Calculations on the Ga–Te complex (Ga_Si–Te_Si) in diamond cubic silicon [Fd-3m, #227] (charge 0, spin 1/2, about C3v symmetry, nucleus: Si with 4 Si at 2.35 to 2.36 Å, 3.65 Å from the atom with the most spin, mean of 6 alike) with PBEsol on HSE06 geometries (remark: the cell is far too small for this state; sensitive to the k-mesh) yield a spin density integrated over the atom's Voronoi cell of 0.011 electrons. With r²SCAN on HSE06 geometries, we obtain for the F–F complex (F_O–F_i) in monoclinic zirconium dioxide (charge -1, spin 1/2, on the O site with 3 Zr at a mean 2.09 Å, about C1 symmetry, nucleus: Zr with 7 O at 2.07 to 2.32 Å, 3.37 Å from the atom with the most spin) a spin density integrated over the atom's Voronoi cell of 0.087 electrons.